HfTi2ZrO (space group P4/mmm)
functional: RPA@r²SCAN
remark: doubtful: the cell and its end members may not have kept one structure
mixing energy relative to Hf$_3$ZrO and Ti$_3$ZrO in the Pm$\bar{3}$m structure: 2.019 meV atom⁻¹

Zr$_2$TiHf$_5$O$_2$ (space group I4/mmm)
functional: LAK
remark: doubtful: it includes the strain energy of another functional's geometry
mixing energy relative to Hf$_3$ZrO and Ti$_3$ZrO in the Pm$\bar{3}$m structure: 10.71 meV atom⁻¹